With vdW-DF2, we obtain for MeCHO adsorbed on bare Ru(0001) (not dissociated, surface concentration 0.99E14 cm-2) (remark: at best metastable, as a reacted form is lower in r2SCAN+rVV10) a shortest bond from adsorbate O to surface Ru of 2.09 Å.